Calculated properties

When NaY2CuGe2 (No. 26) is calculated with GGA-PBEsol, the calculated density is 5.62 g/cm3 and the N(EF) is 0.19 per eV per atom.
We ran r²SCAN on KBaZn2As2 (No. 194) and found that its calculated density is 4.78 g/cm3, its E_hull (compound itself excluded from the hull) is 84 meV atom⁻¹, its cohesive energy of the solid is 2.64 eV per atom and its N(EF) is 0.35 per eV per atom.